formula; method; remark; log10 of the reaction probability per collision (100 °C, high-pressure limit); log10 of the reaction probability per collision (200 °C, high-pressure limit); log10 of the reaction probability per collision (300 °C, high-pressure limit); log10 of the reaction probability per collision (400 °C, high-pressure limit)
ligand-exchange pathway from GaH₂(CH₃) + SiH₄ to GaH₃ + SiH₃CH₃ in the gas phase; transition-state theory with Eckart tunneling on ωB97M-V//ωB97X-D3(BJ); not checked against measurements; -20.6; -17.1; -14.8; -13.2